Formula	System	Theory	Remark	²⁵Mg NQCC [MHz]	Voronoi spin population of the atom [electrons]
periclase (magnesium oxide)	hydrogen–fluorine complex (H(i)–F(O)), charge +1, spin 1/2, about C3v symmetry, nucleus: Mg with 1 H at 2.00 Å and 6 O at 2.08 to 2.16 Å, 2.0 Å from the atom with the most spin	DD-PBE0 on HSE06 geometries	this charge is never the stable one	0.55	-0.006